DFT results

aqueous-phase [CeO(H2O)6]2+, singlet complex with a pentagonal-bipyramidal structure / B3LYP-D4/C-PCM with no outer waters / bond length from Ce to oxo: 1.826 Å / shortest bond length from Ce to water: 2.548 Å / longest bond length from Ce to water: 2.571 Å